DFT results

## Bi1 Na4 Np3 S8 (No. 166)
r2SCAN results
CBM effective mass: 0.84 mₑ

## Ho1 K3 Se6 Y2 (No. 12)
r2SCAN+rVV10 results
CBM effective mass: 0.53 mₑ

## La1 Mn5 O15 Sr4 (No. 12)
r2SCAN+U results
CBM effective mass: 0.20 mₑ

## Ga2 Ge1 Li2 S6 (No. 43)
r2SCAN results
CBM effective mass: 1.70 mₑ

## Pa1 Pm1 Se4 (No. 12)
r2SCAN+rVV10 results
CBM effective mass: 4.80 mₑ

## In1 P1 Se5 Ti1 (No. 12)
r2SCAN+rVV10 results
CBM effective mass: 1.40 mₑ

## Br1 Cl1 Mg1 (No. 11)
r2SCAN+rVV10 results
CBM effective mass: 0.34 mₑ

## BaSrHgSb2 (Cmc21)
r2SCAN+rVV10 results
CBM effective mass: 0.17 mₑ

## As2 Ba3 P4 Sr3 (No. 189)
r2SCAN+rVV10 results
CBM effective mass: 0.30 mₑ

## Cl6 H1 Re1 (No. 2)
r2SCAN+rVV10 results
CBM effective mass: 2.30 mₑ

## Ag2 Ge1 S4 Sn1 (No. 40)
r2SCAN results
CBM effective mass: 0.54 mₑ

## KYZnBr6 (P-31c)
r2SCAN+rVV10 results
CBM effective mass: 1.30 mₑ

## NaTi2O2(AsO4) (C2/c)
r2SCAN results
CBM effective mass: 4.90 mₑ

## O6 Rb1 Ta1 Te1 (No. 74)
r2SCAN results
CBM effective mass: 0.68 mₑ

## C9H4N3OSTl (P21/c)
r2SCAN+rVV10 results
CBM effective mass: 5.10 mₑ

## Ba2 Lu2 O5 (No. 123)
r2SCAN results
CBM effective mass: 0.71 mₑ